Calculated properties

Co₅Ta₃B₂ (No. 127) | r2SCAN meta-GGA (remark: may be too low, without LO-TO splitting) | upper limit of the phonon spectrum: 626 cm^-1
CsBe2(BO3)F2 (R32), at 300 K | r2SCAN meta-GGA | κ-weighted median phonon group velocity for transport along the least conductive direction: 1.4 km s⁻¹ | median lifetime of heat-carrying phonons along the direction of lowest thermal conductivity: 6.9 ps